Computed values

At the HSE06 (relaxed in HSE06) level, F_O in a-InGaZnO$_{4}$ (cooling rate 270 K/ps) (O site originally coordinated by two Ga at 1.90 and 2.04 Å and two In at 2.12 and 2.30 Å) (remark: a learned potential made the glass; not checked against measurements; one site in one model) shows a reaction energy of filling the O vacancy (negative if favourable) (from ½F2, charge 0 when empty and +1 when filled, Fermi level at the conduction band minimum) of -4.57 eV and a reaction energy of filling the O vacancy (negative if favourable) (from ½F2, charge +2 when empty and +1 when filled, Fermi level at the conduction band minimum) of -3.53 eV.

At the DD-PBE0 level, nitrogen substituting for oxygen in amorphous indium gallium oxide with In:Ga = 1:1 (O site originally coordinated by two Ga at 1.98 and 2.04 Å and two In at 2.16 and 2.54 Å) (remark: a learned potential made the glass; not checked against measurements, and a related check on crystals missed; one site in one model) shows a reaction energy of filling the O vacancy (negative if favourable) (from ½N2, charge 0 when empty and -1 when filled, Fermi level at the conduction band minimum) of -1.01 eV and a reaction energy of filling the O vacancy (negative if favourable) (from ½N2, charge +2 when empty and -1 when filled, Fermi level at the conduction band minimum) of -1.93 eV.

At the HISS level, Cl on O's site in amorphous In-Zn oxide (In:Zn = 2:1) (at an O site originally bonded to In at 2.13 Å, In at 2.17 Å, In at 2.18 Å, In at 2.24 Å) (remark: a learned potential made the glass; not checked against measurements; one site in one model) shows a reaction energy of filling the O vacancy (negative if favourable) (from ½Cl2, charge +2 when empty and +1 when filled, Fermi level at the conduction band minimum) of -0.73 eV.

At the HISS level, Cl_O in amorphous In-Ga-Zn-O (In:Ga:Zn = 4:2:3) (site-averaged) (remark: a learned potential made the glass; not checked against measurements) shows a reaction energy of filling the O vacancy (negative if favourable) (from ½Cl2, charge 0 when empty and +1 when filled, Fermi level at the conduction band minimum) of -1.58 eV and a reaction energy of filling the O vacancy (negative if favourable) (from ½Cl2, charge +2 when empty and +1 when filled, Fermi level at the conduction band minimum) of -1.90 eV.